First-principles data

[PET-OMat-S (machine-learned potential)] Si3Ge3N8 [C2]: cell volume per atom = 10.7 Å³/atom
[PBE+D3(BJ)] bismuth telluride (Bi2Te3) [R-3m], two-dimensional structure, 1 ML: ionization potential = 5.39 eV [measured: Bi2Te3 (R-3m): ionisation energy = 5.3 eV (photoemission threshold)]
[rev-vdW-DF2] 2H-MoTe2, neutral Te vacancy, 24-atom cell, Te-rich growth conditions: formation energy = 2.89 eV
[PBE] Ta3Nb3HgSn intermetallic [R3]: calculated density = 12.64 g/cm³, average nearest-neighbor distance ⟨dNN⟩ = 2.721 Å, unit cell dimension a = 7.435 Å, unit cell dimension c = 9.392 Å, mean separation ⟨d⟩ between niobium and its 14 closest neighbors = 3.089 Å, mean separation ⟨d⟩ between tantalum and its 14 closest neighbors = 3.087 Å
[PBE] CdInAlO4 [R3m], Ge substituting for Al, 1 in 4: computed largest eigenvalue gap in the neighborhood of the Fermi level = 0.673 eV, computed HOMO-LUMO energy gap ΔEHL = 0.000 eV
[LDA] CoFe intermetallic, thin (010)-oriented layer, ~12 Å slab cut parallel to {110} of the cubic parent structure, with Mn occupying the outermost Fe sites: work function φ = 4.85 eV
[PBEsol] strontium indium phosphide (SrIn2P2) [P63/mmc], (11-20) facet, film thickness 8.2 Å: ionization potential = 3.67 eV
[MACE-MPA-0 (machine-learned potential)] tantalum oxide (Ta2O5) [Cmmm], (110) facet, film thickness 7.4 Å: specific surface energy = 0.52 J/m^2
[PBEsol] thallium vanadium oxide (TlVO3) [Pbcm], N at the O position (site 3 of 3), 1 out of 24: unit cell dimension a = 5.339 Å, unit-cell edge length b = 10.63 Å, unit cell dimension c = 5.726 Å, average distance from the dopant atom to the nearest neighboring atom = 1.737 Å, change in average atomic volume = -0.404 %
[PBEsol] alpha-Sn, neutral O interstitial, 32 atoms per supercell: average DOS within approximately ±0.4 eV of the Fermi level = 0.083 states/eV per atom
[vdW-DF-cx] CdCl2-type CdBr2 [R-3m], neutral Br interstitial, 36-atom cell: total spin moment per cell = 1 μ_B, max. atomic spin moment ms = 0.422 μ_B
[PET-OMat-S (machine-learned potential)] GaP [R-3m]: ΔEf = -0.29 eV atom⁻¹ [measured: GaP (cubic, F-43m): formation enthalpy = -102 kJ/mol, or -0.529 eV/atom]